Calculations on Lu2Se3 [P21/m] with GGA-PBEsol (remark: without LO-TO splitting) yield a highest optical phonon frequency at Γ of 220 cm^-1. With HSE06, we obtain for KInSe [Cmcm] (remark: without LO-TO splitting) a highest optical phonon frequency at Γ of 189 cm^-1. With SevenNet-0 (machine-learned potential), we obtain for Sn₃Si₇ [I4̄m2] (biaxial ε∥ = -0.5%, (001) plane) (remark: without LO-TO splitting) a highest optical phonon frequency at Γ of 429 cm^-1. With GGA-PBEsol, we obtain for CdAl2Te4 [I422] (remark: without LO-TO splitting) a highest optical phonon frequency at Γ of 332 cm^-1.